{"formula": "Co2CdO3", "sg": "Cm", "xc": "DFT-r2SCAN", "net magnetic moment μ [μB per atom]": 1.00}
{"formula": "Ga2Co3Fe3C", "sg": "P4mm", "case": "pressure: 4.5 GPa", "xc": "DFT-PBEsol", "net magnetic moment μ [μB per atom]": 0.80}
{"formula": "Cr2FeS2Se2", "sg": "C2/m", "case": "+0.8% biaxial strain parallel to (001)", "xc": "vdW-DF-C09", "net magnetic moment μ [μB per atom]": 0.29}
{"formula": "Mn4ScLuO8", "sg": "C2/m", "xc": "HSEsol", "remark": "not the ground state", "net magnetic moment μ [μB per atom]": 1.29}
{"formula": "Cu2Cr3NbO8", "sg": "P63mc", "xc": "PBE+U", "net magnetic moment μ [μB per atom]": 0.64}
{"formula": "Mn2Ti7K2O19", "sg": "C2/m", "xc": "PBE+U", "net magnetic moment μ [μB per atom]": 0.00}
{"formula": "Al3CoIr2", "sg": "C2/m", "case": "uniaxial strain ∥ [010]: +1.2%", "xc": "DFT-PBEsol", "net magnetic moment μ [μB per atom]": 0.02}
{"formula": "VPt2Se4Te2", "sg": "C2/m", "xc": "PBE+D3(BJ)", "net magnetic moment μ [μB per atom]": 0.18}
{"formula": "vanadium(II) oxide", "sg": "R-3m", "xc": "DFT-PBE", "net magnetic moment μ [μB per atom]": 0.00}
{"formula": "NiPdPt2Fe2", "sg": "Cm", "case": "uniaxial strain ∥ [100]: +2.4%", "xc": "DFT-PBE", "net magnetic moment μ [μB per atom]": 1.27}
{"formula": "Fe2OSe", "sg": "R-3m", "xc": "revPBE", "remark": "not the ground state", "net magnetic moment μ [μB per atom]": 1.82}
{"formula": "RuZrPb2O6", "sg": "P4mm", "case": "pressure: 7.5 GPa", "xc": "DFT (LDA)", "net magnetic moment μ [μB per atom]": 0.00}